DFT results

| formula | space group | case | functional | remark | result |
|---|---|---|---|---|---|
| amorphous In2O3 (a-In2O3) | - | In atom (bonded to 5 O; 3.22 Å from the defect) at an O vacancy holding one H (charge +1; as H on metal; the missing O was bonded to 3 In; nearest metals In at 2.0 Å, In at 2.2 Å, In at 2.5 Å, In at 3.2 Å and In at 3.7 Å) | LAK on r²SCAN geometries | such values missed their lab check, which had only other elements; a learned potential made the glass | QCC C_Q for In-115 289 MHz |
| amorphous TiO2 with 4.1 OH/nm² | - | reaction O-H* + Ru(tmm)(CO)3 → O-Ru(CO)3(tmm·H)* (Ru(tmm)(CO)3 = tricarbonyl(trimethylenemethane)ruthenium) at a full inhibitor layer of pyridine (bound by pyridine + H* → C5H6N*; 1.4 per nm²), less one molecule per cell,, 1.46 nm² surface unit cell, gas-phase pressure of 10 Pa | transition-state theory on r²SCAN+rVV10 | not checked against measurements; one patch of a glass that a learned potential made; the product can fall back, so it assumes a further step that takes 1 s; with estimated vibrations | log10 of the net rate per site in s⁻¹ at 150 °C, ignoring competing reactions -4.2; log10 of the net rate per site in s⁻¹ at 250 °C, ignoring competing reactions -5.8; log10 of the net rate per site in s⁻¹ at 350 °C, ignoring competing reactions -7.1 |
| low quartz (O2Si) | - | C at the O position, charge -1, spin 1/2, about C1 symmetry, nucleus: O with 2 Si at 1.59 to 1.64 Å, 2.81 Å from the atom with the most spin | hybrid DFT (HSE06) | - | ¹⁷O principal hyperfine coupling constant (smallest in magnitude) -4.51 MHz; ¹⁷O principal hyperfine coupling constant (middle by magnitude) -4.93 MHz; principal component of A(¹⁷O) with the largest absolute value -8.24 MHz; core-polarization contribution to the ¹⁷O isotropic hyperfine coupling constant 0.53 MHz |
| InGaZnO4 (amorphous, low density, 5.53 g/cm³) | - | In atom (neighbours O at 2.09, 2.16, 2.16, 2.18, 2.18 and 2.52 Å; nearest metal Ga at 3.06 Å), sample 6, generated by quenching, no defect introduced | DFT (r2SCAN) | not checked against measurements; a learned potential made the glass | initial-state ΔBE(In 1s) vs. the In mean in the defect-free film -0.05 eV |
| alpha-Al2O3 | R-3c | C on Al's site next to N on O's site, charge -1, spin 1/2, about C1 symmetry, nucleus: O with 1 C at 1.44 Å and 3 Al at 1.94 to 2.13 Å, 1.44 Å from the atom with the most spin | hybrid DFT (HSE06) | this charge is never the stable one | isotropic ¹⁷O hyperfine constant A_iso -18.1 MHz; b(¹⁷O) in A∥ = a + 2b -10.8 MHz; oxygen-17 quadrupole coupling constant (QCC) -8.68 MHz; EFG asymmetry parameter η 0.24; net spin within the atom's Voronoi cell 0.054 electrons; l = 0 projected spin population in the atom's PAW sphere 0.002 electrons |
| hydrolysis of the Ge–H bond in the germanium cluster model Ge(GeH3)2F–H in aqueous solution | - | associative reaction in pure water with 3 more waters included explicitly | ωB97M-V/C-PCM//B3LYP-D4 | this method missed its lab check; ωB97M-V's barriers for Ge and SiGe are far above those from measured etch rates | Δ‡G at 25 °C (greatest increase from the reactants or any preceding local minimum) 148.2 kJ/mol; per-bond log10 TST rate (rate in s⁻¹) in water alone at T = 25 °C -13.2 |
| gaseous IrF(CO) | - | name: carbonylfluoroiridium | r²SCAN-D4//ωB97X-D3(BJ) | the singlet is spin-contaminated, so the true gap is probably about twice this | electronic energy difference (singlet minus triplet) 0.22 eV |
| amorphous HfO2 with 6.7 OH/nm² | - | tricarbonyl(trimethylenemethane)ruthenium adsorbed on a full inhibitor layer of butanethiol (bound by BuSH + OH* → C4H9S* + H2O; 3.3 per nm²), slab cell with a surface area of 1.19 nm² | ωB97M-V//r²SCAN+rVV10 | not checked against measurements; one patch of a glass that a learned potential made | molecular adsorption energy (negative if bound) -0.79 eV |
| one Li atom on free-standing pristine monolayer 1T-SnS2 | - | - | HSE06+rVV10 on r²SCAN+rVV10 geometries | not checked against measurements | E_b for penetration through the sheet, from the landing site 2.92 eV |
| clean W(110) | - | reaction HfCl4 → HfCl3* + Cl* at a full inhibitor layer of trimethylamine (bound by NMe3 → C3H8N* + ½ H2; 3.4 per nm²), less one molecule per cell,, slab cell with a surface area of 1.48 nm² | r²SCAN+rVV10 | the inhibitors move aside, over an unknown barrier | transition-state Bader charge of the reacting W atom 0.20 e; transition-state Bader charge of the reacting Hf atom 1.84 e; transition-state Bader charge of the reacting Cl atom -0.67 e |
| beta-N4Si3 | - | H interstitial defect complexed with P at the Si position, charge -1, spin 1/2, about C1 symmetry, nucleus: Si with 4 N at 1.72 to 1.74 Å, 2.59 Å from the atom with the most spin | hybrid DFT (HSE06) | this charge is never the stable one | net spin within the atom's Voronoi cell 0.036 electrons; l = 0 projected spin population in the atom's PAW sphere 0.002 electrons; net p-electron spin within the atom's projector augmented-wave sphere 0.003 electrons; N_d↑ − N_d↓ in the atom's PAW sphere 0.010 electrons |
| Ru(0001) slab with H adatoms in threefold fcc sites at full monolayer coverage | - | S atom (bonded to 3 Ru of the surface) of adsorbed atomic S, adsorbed at an areal density of 0.99/nm² | PBEsol ΔSCF on r²SCAN+rVV10 geometries | not checked against measurements | sulfur 2p3/2 core-electron binding energy shift (ΔCEBE) from S bonded to 2 H in gaseous H2S, after addition of the work function of the surface without adsorbate -3.41 eV |
| gas-phase reaction CH3 → CH2 + H | - | - | ωB97M-V//PBE0-D3(BJ) | - | ΔH_rxn at 298 K 462.4 kJ/mol |
| the gas-phase dissociation IrO2I2 → IrOI2 + O | - | - | B2GP-PLYP-D3(BJ)//ωB97X-D3(BJ) | not checked against measurements; spin-contaminated | dissociation energy at 0 K 3.39 eV |
| gaseous Rh(O)H2⁺ | - | triplet, rearranged, cation of: dihydridooxorhodium | ωB97X-D3(BJ) | - | zero-point energy 0.469 eV |
| Al2Cu | I4/mcm | Ag at the Al position | optB86b-vdW on r²SCAN geometries | not checked against measurements | solution energy of Ag relative to bulk Ag and bulk Al 0.59 eV |
| the reaction MoH2Cp2* → MoHCp2* + H* on Mo(110) precovered with 11.4 O per nm² | - | 1.75 nm² cell | optB88-vdW//rev-vdW-DF2 | the same calculation in rev-vdW-DF2 missed its lab check on clean surfaces' barriers; the layer has a lower arrangement that the search missed; the barrier may be far too high, as the path may not begin at the reactant's lowest pose; the layer rearranges into a higher form than its reference, and a lower one may exist; a lower path, on which other bonds change too, may exist | energy barrier for the surface reaction from the adsorbed initial state 1.68 eV; apparent activation barrier, referenced to the gas-phase reactant -0.15 eV |
| gas-phase reaction InCl3 + NH3 → InCl2(NH2) + HCl | - | - | PBE0-D3(BJ) | not checked against measurements | heat of reaction at 298 K (ΔH, negative if exothermic) 89.0 kJ/mol; entropy of reaction, ΔS_rxn (T = 298 K, P = 1 bar) 12 J/(mol K) |
| amorphous In-Zn oxide (In:Zn = 1:2) | - | In atom (bonded to 4 O; to 5 O without the defect; 2.41 Å from the defect) at an O vacancy (charge +2; the missing O was bonded to 3 In and 2 Zn; nearest metals Zn at 2.2 Å, In at 2.4 Å, In at 2.4 Å, Zn at 2.4 Å and In at 2.6 Å) | HSE06 on r²SCAN geometries | such values missed their lab check, which had only other elements; a learned potential made the glass | QCC C_Q for In-115 186 MHz |
| amorphous oxide with a metal composition of In:Ga:Zn = 4:1:1 | - | H atom (neighbours Ga at 1.78 Å (which has 4 O), In at 1.84 Å (5 O); nearest O at 2.47 and 2.48 Å) at an O vacancy holding one H (charge -1; as H on metal; the missing O was bonded to 1 In and 2 Ga; nearest metals Zn at 1.7 Å, In at 1.8 Å, In at 2.3 Å, In at 2.4 Å and Ga at 3.5 Å) | LAK on r²SCAN geometries | such values missed their lab check, which had only other elements; a learned potential made the glass; metals trap two of the electrons, and in HSE06 such forms are almost never as stable as charge +1 | C_Q(²H) 0.073 MHz; EFG asymmetry parameter η 0.15 |
| amorphous oxide with a metal composition of In:Ga:Zn = 1:3:2 | - | O atom (bonded to 2 Ga and 1 Zn at 1.85 to 2.04 Å) (the lower in coupling of 2 such), sample 7, generated by quenching, no defect introduced | LAK on r²SCAN geometries | such values missed their lab check; a learned potential made the glass | electric quadrupole coupling constant C_Q of the O-17 nucleus 3.84 MHz |
| bare TiN(100) | - | full inhibitor layer of pivalic acid (bound by tBuCOOH → C5H9O2* + ½ H2), 1.78 nm² cell, 3.9 molecules per nm² | r²SCAN+rVV10 | its electronic state is in doubt | mean d(O-Ti) of the bonds to the surface 2.08 Å; average Bader charge on each molecule's largest adsorbed fragment -0.71 e; change in cell dipole moment relative to the uninhibited surface, positive with the positive end outward -0.34 e Å |
| diamond cubic Si | Fd-3m | monovacancy complexed with substitutional Se, charge -1, spin 1/2, about Cs symmetry, nucleus: Si with 4 Si at 2.37 to 2.43 Å, 2.43 Å from the atom with the most spin, mean of 2 alike | hybrid DFT (HSE06) | sensitive to the k-mesh; rough, as it's sensitive to the k-mesh; the isotropic part lacks core polarization | isotropic ²⁹Si hyperfine parameter A_iso -58.4 MHz; ²⁹Si anisotropic hyperfine parameter b (with A∥ = a + 2b) -5.99 MHz |
| fcc Ir | Fm-3m | Sn migration by the vacancy mechanism, path: the lowest for long-range travel, on Ir's site, paired with a vacancy of Ir | RPBE | the same calculation in PBEsol missed its lab check | lowest principal component of the activation elastic dipole tensor, transition state minus the orientation average of the ground state (positive if the crystal expands) 0.2 eV; second-largest eigenvalue of the migration dipole tensor P_sad − ⟨P_gs⟩, ground state averaged over its orientations, positive sign for dilation 4.4 eV; highest principal value of the activation elastic dipole tensor (saddle point minus orientation-averaged ground state, positive for expansion) 17.4 eV |